First-principles data

When an F atom (bonded to Si of the surface) of reacted ClF3 (split into ClF (with no bond to the surface), CH3F (with CH3 from the slab, with no bond to the surface) and F (on Si)) on CH3-terminated α-cristobalite SiO2(101) (4.9 Si-CH3/nm²) (coverage 0.61 × 10¹⁴ cm⁻²) is calculated with PBEsol ΔSCF on r2SCAN+rVV10 geometries (remark: its lab check passed, but had no case like this; other products may be lower), the core-level F 1s binding energy (from the vacuum level of the adsorbate-free surface, calibrated to one measured line) is 691.74 eV.
When the reaction Al(Me-amd)* → Al* + Me-amd* on Al/Co-terminated CoAl(110) (Me-amd: N,N'-dimethylacetamidinate) is calculated with r2SCAN+rVV10//rev-vdW-DF2 (remark: the same calculation in rev-vdW-DF2 missed its lab check; a much lower path may exist; DFT didn't follow the whole path; the slab's lower magnetic state isn't used), the activation barrier from the adsorbed reactant is 1.53 eV.
When an In atom (neighbours O at 2.08, 2.09, 2.10, 2.11 and 2.15 Å; nearest metal Ga at 2.95 Å) in amorphous mixed oxide of indium, gallium and zinc in the atomic proportions 2:1:2 (quenched, defect-free, sample ID 1) is calculated with r2SCAN ΔSCF (remark: not checked against measurements; a learned potential made the glass), the core-level In 3d binding-energy shift (relative to its element's mean in the defect-free film) is -0.40 eV.
When the reaction CH2NH* → CHNH* + H* on Ru/Si-terminated CsCl-type RuSi(110) is calculated with RPBE//rev-vdW-DF2, the activation barrier from the adsorbed reactant is 0.75 eV and the energy of the transition state relative to the gas-phase reactant is 0.36 eV.
We ran ωB97X-D3(BJ) on gaseous MoO2H2⁺ (doublet, rearranged, cation of: dihydridodioxomolybdenum) and found that its Hirshfeld charge on the Mo atom is 1.19 e, its least positive Hirshfeld charge on one O atom is -0.25 e, its most positive Hirshfeld charge on one O atom is -0.17 e, its least positive Hirshfeld charge on one H atom is -0.03 e, its most positive Hirshfeld charge on one H atom is 0.26 e and its Hirshfeld spin population on the Mo atom is 0.93.
When Y–Si vacancy pair in YSi (Cmcm, orthorhombic) is calculated with RPBE (remark: the same calculation in r2SCAN missed its lab check on diffusion in compounds; a lower path may exist), the migration barrier (along a) is 1.84 eV, the activation energy of diffusion, formation plus migration (along a, stoichiometric crystal at 300 °C) is 4.99 eV, the migration barrier (along b) is 1.84 eV, the activation energy of diffusion, formation plus migration (along b, stoichiometric crystal at 300 °C) is 4.99 eV, the migration barrier (along c) is 1.38 eV and the activation energy of diffusion, formation plus migration (along c, stoichiometric crystal at 300 °C) is 4.53 eV.
We ran transition-state theory on r2SCAN+rVV10 on one NH3 molecule in amorphous Si28B24N54C8H10 cell representing SiBCN with 8 at.% H (remark: not checked against measurements; the glass is a bond-switching model; may hold only below about 10^-8 Pa; for the intact gas, which may also react with the glass; uncertain by an order of magnitude or more; a real film may be far more permeable; in some cells the gas only turns or shifts at the saddle, or the barrier is only a lower bound for its path, or a lower path may be missing, or counted from a lower form of the glass) and found that its log10 of the permeability in mol/(m s Pa) (dilute gas, 25 °C, median over 5 cells) is -27.3.
We ran transition-state theory on rev-vdW-DF2//r2SCAN+rVV10 on the reaction [C2H5O]* + MoCl5 → Cl* + [C2H5O]MoCl4 at a full inhibitor layer of ethanol (bound by EtOH + OH* → C2H5O* + H2O; 5.4 per nm²) on amorphous Al2O3 with 7.2 OH/nm² (1.11 nm² supercell, gas pressure 10 Pa) (remark: not checked against measurements; from a constrained structure, not a true saddle; in the adsorbed product the ligand only bridges to the surface; one patch of a glass that a learned potential made; the slab has a lower form; with estimated vibrations) and found that its log10 of the net rate per site in s⁻¹, ignoring competing reactions (250 °C) is -0.3, its log10 of the net rate per site in s⁻¹, ignoring competing reactions (400 °C) is -0.8 and its log10 of the net rate per site in s⁻¹, ignoring competing reactions (550 °C) is -1.1.
When an O atom (bonded to 1 Ga and 2 Zn at 1.80 to 1.94 Å) in low-density non-crystalline InGaZnO4 (mass density 5.53 g/cm³) (quenched, defect-free, sample ID 6) is calculated with r2SCAN (remark: such values missed their lab check; a learned potential made the glass), the quadrupole coupling C_Q of ¹⁷O is 5.39 MHz and the field-gradient asymmetry η is 0.70.
When La on Ru's site in a stack of amorphous HfO2 between Ru(0001) electrodes (interface 1, 1.0 Å from the electrode's outermost plane, site bonded to 1 Hf and 9 Ru, 10.5×10¹³ /cm²) is calculated with r2SCAN (remark: one site in one model; the defect moves or rebonds away from this site; only its sign was checked against measurements), the shift of the electron barrier (positive if the effective work function rises) is -0.05 eV.
We ran CCSD(T)//ωB97X-D3(BJ) on dissociative electron ionisation of an isolated InHFCl molecule into InHF⁺, atomic chlorine and 2 outgoing electrons (remark: not checked against measurements) and found that its thermochemical threshold energy at 0 K is 11.60 eV.
We ran LAK on r2SCAN geometries on cubic SiC (3C, F-43m) doped with 4.5×10²⁰ cm⁻³ P (0.926% of the C sites) (periodic charge-neutral doping, pristine r2SCAN lattice constants, SOC not included) (remark: not checked against measurements) and found that its number of free electrons per dopant is 1.
We ran rev-vdW-DF2 on W(CO)5 adsorbed on Si-terminated tetragonal WSi2(112) (remark: this method missed its lab check) and found that its formation energy (against W(s), CH4(g), H2O(g) and H2(g)) is 8.50 eV.
When one impact of a neutral 50 eV Ar atom on pristine monoclinic HfO2(-111) (incident along the normal, aimed at a point 0.1 Å from the highest atom, which is O, on a line that passes 0.10 Å from O at the top and 1.82 Å from Hf 0.9 Å below the top, slab at 0 K, at the moment of the greatest force on the projectile) is calculated with r2SCAN (remark: not checked against measurements; one trajectory, not a mean), the potential energy (relative to the slab at rest and the projectile far away) is 23.24 eV.
We ran r2SCAN+rVV10 on initially bare Rh(111), after adsorbing 4.0 H per nm² (0.75 nm² cell) (remark: r2SCAN+rVV10's magnetism here may be an artefact; this method missed its lab check on level shifts) and found that its work function is 5.31 eV and its change in work function from the unmodified surface is 0.07 eV.
We ran CCSD(T)//PBE0-D3(BJ) on the gas-phase reaction Sc(OMe)3 + H2O → Sc(OH)(OMe)2 + MeOH (remark: not checked against measurements; the saddle lies below the separated products; the reactants first form a complex; the barrier from the reactants' complex may be much higher) and found that its activation enthalpy at 298 K (one step, from separated reactants) is -73.5 kJ/mol.